DFT results

Task: estimate the r²SCAN+rVV10 result for YB3O6 (yttrium metaborate) (space group Pbcn, No. 60).
Answer: minimum optical vibrational frequency 34 cm⁻¹, highest zone-centre vibrational frequency including the LO shift 1560 cm⁻¹, total width Δω of the hyperbolic spectral ranges 745 cm⁻¹ and ω_min of the polar optical modes 115 cm⁻¹

Task: estimate the r²SCAN+rVV10 result for NbBO4 (space group I41/amd, No. 141).
Answer: minimum optical vibrational frequency 143 cm⁻¹, highest zone-centre vibrational frequency including the LO shift 1150 cm⁻¹, total width Δω of the hyperbolic spectral ranges 422 cm⁻¹ and ω_min of the polar optical modes 314 cm⁻¹

Task: estimate the r²SCAN+rVV10 result for MoO3 (space group Pmc21).
Answer: minimum optical vibrational frequency 17 cm⁻¹ and highest zone-centre vibrational frequency including the LO shift 1022 cm⁻¹

Q: What does r²SCAN+rVV10 give for LiSrBiSe3 (space group Imm2, No. 44)?
A: The minimum optical vibrational frequency is -81 cm⁻¹ and the highest zone-centre vibrational frequency including the LO shift is 255 cm⁻¹.

Task: estimate the r²SCAN+rVV10 result for Be2Ru(CN)6 (space group Immm).
Answer: minimum optical vibrational frequency 51 cm⁻¹, highest zone-centre vibrational frequency including the LO shift 2269 cm⁻¹, total width Δω of the hyperbolic spectral ranges 399 cm⁻¹ and ω_min of the polar optical modes 220 cm⁻¹

Task: estimate the r²SCAN+rVV10 result for LiInGe2Se4 (space group C2/m, No. 12).
Answer: minimum optical vibrational frequency 37 cm⁻¹ and highest zone-centre vibrational frequency including the LO shift 258 cm⁻¹

Task: estimate the r²SCAN+rVV10 result for TaOCl2 (space group C2/m).
Answer: minimum optical vibrational frequency 65 cm⁻¹ and highest zone-centre vibrational frequency including the LO shift 871 cm⁻¹

Q: What does r²SCAN give for LuRh2As2 (space group I4/mmm, No. 139)?
A: The minimum optical vibrational frequency is 46 cm⁻¹, the frequency of the highest optical mode at q = 0 neglecting LO–TO splitting is 289 cm⁻¹ and the Lu vibrational wavenumber (in phase with its own images) is 69 cm⁻¹.

Task: estimate the r²SCAN+rVV10 result for ScPdAs (space group F-43m, No. 216).
Answer: minimum optical vibrational frequency 181 cm⁻¹ and highest zone-centre vibrational frequency including the LO shift 254 cm⁻¹

Q: What does r²SCAN+rVV10 give for CaMg2Bi2 (space group P63/mmc, No. 194)?
A: The minimum optical vibrational frequency is 27 cm⁻¹, the highest zone-centre vibrational frequency including the LO shift is 242 cm⁻¹ and the Ca vibrational wavenumber (in phase with its own images) is 139 cm⁻¹.

Q: What does r²SCAN+rVV10 give for Rb2PbSb4Te8 (space group P2/m, No. 10)?
A: The minimum optical vibrational frequency is 28 cm⁻¹ and the highest zone-centre vibrational frequency including the LO shift is 165 cm⁻¹.

Q: What does r²SCAN+rVV10 give for La3AsO4(AsO4)(N3) (space group P1, No. 1)?
A: The minimum optical vibrational frequency is 47 cm⁻¹, the highest zone-centre vibrational frequency including the LO shift is 2186 cm⁻¹, the total width Δω of the hyperbolic spectral ranges is 586 cm⁻¹ and the ω_min of the polar optical modes is 47 cm⁻¹.

Q: What does r²SCAN+rVV10 give for ZnCrO4 (zinc chromate(VI)) (space group Cmcm, No. 63)?
A: The minimum optical vibrational frequency is 120 cm⁻¹, the highest zone-centre vibrational frequency including the LO shift is 1024 cm⁻¹ and the total width Δω of the hyperbolic spectral ranges is 347 cm⁻¹.

Q: What does r²SCAN+rVV10 give for KScCl4 (space group Cmcm, No. 63)?
A: The minimum optical vibrational frequency is 50 cm⁻¹ and the highest zone-centre vibrational frequency including the LO shift is 412 cm⁻¹.

Task: estimate the r²SCAN+rVV10 result for NaBiTe2 (space group R-3m, No. 166).
Answer: minimum optical vibrational frequency 65 cm⁻¹, highest zone-centre vibrational frequency including the LO shift 176 cm⁻¹ and Na vibrational wavenumber (in phase with its own images) 129 cm⁻¹

Q: What does r²SCAN+rVV10 give for LuNiAs (space group F-43m, No. 216)?
A: The minimum optical vibrational frequency is 183 cm⁻¹ and the highest zone-centre vibrational frequency including the LO shift is 214 cm⁻¹.